Simulation summary

The reaction SiH2(NHtBu)2 → SiH2(NHtBu)* + NHtBu* (dissociative adsorption) on bare α-Al2O3(0001) (slab area 1.37 nm² per cell) was studied in r²SCAN+rVV10 (remark: this method missed its lab check on barriers; other bonds change too), where its reverse barrier equals 1.02 eV. The Be_Si–Be_Si pair in 4H-SiC (ground-state structure at each charge state q) was studied in HSE06 (remark: it may have changed its form; not checked against measurements), where its thermodynamic transition level ε(0/-1) relative to the valence band maximum under -2% biaxial strain in the (001) plane equals 0.361 eV and its thermodynamic transition level ε(0/-1) relative to the valence band maximum under +2% biaxial strain in the (001) plane equals 0.208 eV. Within PBEsol, HfO2:Y (Pca2₁, Y on 6.25% of cation sites, 1.56% of O sites vacant for charge balance), dopants filling adjacent (010) cation planes in turn (unstressed Hf30Y2O63 supercell, single-domain, long axis labelled 1, positive 3 along the polarization relative to the fluorite parent phase) (remark: not checked against measurements) is found to have a piezoelectric constant e33 of -1.44 C/m2, a piezoelectric constant e31 of -1.48 C/m2, a piezoelectric constant e32 of -1.46 C/m2, a piezoelectric constant e15 of -0.22 C/m2 and a piezoelectric constant e24 of 0.63 C/m2. amorphous indium gallium oxide (1:5 In:Ga) with one O replaced by N (site: O, original bonds: O–Ga 1.84 Å, O–Ga 1.85 Å, O–Ga 2.14 Å) was studied in r2SCAN (remark: a learned potential made the glass; not checked against measurements, and a related check on crystals missed; the RPA puts such levels lower in energy; one site in one model), where its (+/−) thermodynamic transition level below the conduction band edge equals 0.62 eV. Interstitial O in HfO2 in Pca21 (net spin 0 μB at charge 0 and 1 μB at charge -1) was studied in HSE06 (remark: a lower electronic state was found; one charge is never the lowest (negative U); such energies were too low in their lab check), where its optical ionization energy (vertical) for electron detrapping from charge -1 equals 6.06 eV. Within HSE06-D3(BJ)//r²SCAN+rVV10 with a ωB97M-V cluster correction, the etch step (*N)2(*NH)Si(OH) + HF(g) + NH3(g) → (*N)(*NH)SiF(OH) + *NH + NH3(g) (HF breaking the Si-N back bond (to *N), with NH3 as the proton's relay) on (0001) surface of β-Si3N4 terminated by OH (6.0 nm⁻²) and NH (6.0 nm⁻²) (supercell cross-section 1.50 nm²) (remark: r2SCAN+rVV10 missed its lab check on barriers; a higher saddle may lie on the way; the saddle covers only a later part of the step; the saddle covers only part of the step; the surface is metastable, as it has a lower form) is found to have a backward barrier from the surface-bound products of 0.49 eV. Within transition-state theory with Eckart tunneling on PW6B95-D3(BJ)//ωB97X-D3(BJ), the gas-phase protolysis WH2Cp2 + CH3CH2OH → WH(CH3CH2O)Cp2 + H2 (remark: the same calculation in ωB97M-V missed its lab check on rates) is found to have a log10 of the high-pressure-limit rate constant (cm³ molecule⁻¹ s⁻¹) at 100 °C of -45.1, a log10 of the high-pressure-limit rate constant (cm³ molecule⁻¹ s⁻¹) at 200 °C of -38.8, a log10 of the high-pressure-limit rate constant (cm³ molecule⁻¹ s⁻¹) at 300 °C of -34.6 and a log10 of the high-pressure-limit rate constant (cm³ molecule⁻¹ s⁻¹) at 400 °C of -31.6. Within harmonic transition-state theory on rev-vdW-DF2, the surface reaction PtF6* + H* ⟶ PtF5* + HF* on the Pt(111) slab (remark: this method missed its lab check on barriers; the path may rise further; only an estimate, as no saddle converged) is found to have a common logarithm of the rate constant of the forward reaction in s⁻¹ per site, at 200 °C and unit coverages of 8.3, a common logarithm of the rate constant of the forward reaction in s⁻¹ per site, at 300 °C and unit coverages of 9.1, a common logarithm of the rate constant of the forward reaction in s⁻¹ per site, at 400 °C and unit coverages of 9.7 and a log10 of the reverse rate coefficient in s⁻¹ per surface site at 300 °C, for unit coverages of the reacting species of 0.3. The recoil ejection of MoCl from the surface of initially bare Mo(110), then modified (added Cl: 7.2 per nm²) (kick along the outward normal to the group MoCl as a whole with ligands that it shared with its neighbours, which has 10 Mo-Mo, 1 Mo-Cl and 2 Cl-Mo bonds to the surface and whose Mo lies 1.90 Å below the highest atom, 0.84 nm² cell at 0 K) was studied in r2SCAN, where its mean length of its Mo–Mo bonds with the surface prior to the kick equals 2.90 Å, its length of the Mo-Cl bond anchoring it to the surface prior to recoil equals 2.67 Å, its mean Cl-Mo bond length between it and the substrate before the kick equals 2.52 Å, its intragroup Mo-Cl bond length before the kick equals 2.68 Å, its pre-recoil total Bader charge of the fragment equals -0.34 e and its pre-kick Bader charge of the kicked Mo equals 0.24 e. Within ωB97M-V//ωB97X-D3(BJ), the gas-phase dissociative ionization e⁻ + Co(vtms)(CO)2(NO) → Co(CO)2(NO) + SiMe3(vinyl)⁺ + 2 e⁻ (vtms: vinyltrimethylsilane) (remark: not checked against measurements; spin-contaminated) is found to have a thermochemical threshold E_th(0 K) of 10.13 eV. The Au_Si–Li_i pair in Si (total magnetic moment 3 μB for q = +1 and 2 μB for q = 0) was studied in HSE06 (remark: the spin is unsure), where its generalized coordinate change ΔQ, charge states +1/0 equals 1.15 amu^½ Å and its largest single-atom relaxation between charge states +1 and 0 equals 0.06 Å. AB-type thermal TiSi2 ALD with Ti(C6H6)2 (A) and SiH3N(CH3)2 (B) on Si-terminated C49-TiSi2(021) (lattice constants a < c < b) (doses: 10 Pa for 2 s then 100 Pa for 10 s, with 5 s purges) was studied in a mean-field microkinetic model on optB88-vdW//rev-vdW-DF2 (worse than guessing on published processes) (remark: this model missed its lab check; growth from the precursor alone may be false; the model has no sink for the precursor's carbon, so any that stays limits growth; no growth of TiSi2, with solid SiC favoured; that may be false, as this functional puts deposition too far uphill; the lack of growth may be false, as a ligand can't leave in the model), where its net Si growth per cycle at 300 °C equals 0.014 atoms/nm² and its net Ti growth per cycle at 300 °C equals 0.0069 atoms/nm². Migration of the Ge interstitial in zircon-type ZrSiO4 (path: the lowest for long-range travel along one line, charge +4) was studied in PBEsol (remark: depends on the cell's size; a rival form or path lies close; not checked against measurements), where its volume of migration, defined as +∂E_m/∂p equals -2.6 Å^3, its strain derivative of the migration barrier for biaxial strain in the (001) plane (tensile positive) equals -1 meV/%, its minimum strain derivative of the migration barrier over orientations, uniaxial stress along [100] (tensile strain positive) equals -73 meV/% and its (∂E_m/∂ε)_max over orientations, uniaxial stress along [100], tension positive equals 72 meV/%. Within r²SCAN+rVV10, perovskite SrHfO3 with 1 substitutional Al_Hf and 1 interstitial H in 8 formula units (stress-free P1 cell, most stable ordering found, pseudocubic frame with a ≤ b ≤ c) (remark: this method missed its lab check) is found to have an a-axis soft-mode contribution normalized to the a-axis ionic dielectric constant of 0.07. H_i in a-In-Si-Zn-O (In:Si:Zn = 3:1:2) (simulation cell of 145 atoms, sample ID 3) was studied in DD-PBE0 + transition-state theory with r²SCAN prefactors (remark: a learned potential made the glass; the activation energy is too high, to judge by measurements on In-Ga-Zn oxides), where its activation energy for defect diffusion (charge +1, 100–400 °C) equals 1.12 eV and its log₁₀(D₀ / cm² s⁻¹) for charge state +1, 100–400 °C equals -1.9. Within RPBE//rev-vdW-DF2, Hf(NH2)I4* → HfI4* + NH2* on Hf/N-terminated HfN(100) (remark: this method puts whole depositions too far uphill) is found to have a reaction energy at infinite separation of the adsorbed species of 0.14 eV.